{"formula": "cubic Laves phase Ir2Sr", "xc": "r²SCAN", "largest atom-resolved magnetic moment [μ_B]": 0.26, "net magnetization [T]": 0.10, "spin polarization ratio at the Fermi energy (absolute value) [%]": 2, "energetic preference for ferromagnetism over the lowest-lying alternative ordering [meV per magnetic atom]": 7}
{"formula": "ordered Mg0.75Cd0.25Te(110)", "sg": "P-43m", "case": "against: water", "xc": "HSE06, as a correction to r2SCAN+rVV10", "ionisation potential at the HSE06 level [eV]": 6.24, "depth of the HSE06 conduction band minimum below the vacuum level [eV]": 3.34}
{"formula": "MoW3Ta3LaS14", "sg": "P6_3/m", "xc": "r2SCAN+rVV10", "crystal density [g/cc]": 6.57, "cohesion energy [eV per atom]": 5.90}
{"formula": "CoTi6Si2", "sg": "P-62m", "case": "face: (0 0 1)", "xc": "r2SCAN+rVV10, with faces that a learned potential relaxed and DFT didn't", "nanoparticle formation energy ΔE_f at a size of 5 nm, using slab models relaxed only with a machine-learned interatomic potential [eV per atom]": -0.275}
{"formula": "LiAl2TaW2N6", "sg": "C2221", "case": "(133) surface", "xc": "r²SCAN", "remark": "may be polar", "specific surface energy [J/m^2]": 2.94}
{"formula": "SnIn2CdN4", "sg": "Pmc2_1", "xc": "r2SCAN+rVV10", "computed band gap [eV]": 0.00}
{"formula": "Fe9Mn3Si4(100)", "sg": "Amm2", "xc": "r²SCAN", "specific surface energy [J/m^2]": 2.02}
{"formula": "AuMo2Ti(101)", "sg": "P4_2/mmc", "xc": "r²SCAN", "specific surface energy [J/m^2]": 2.46}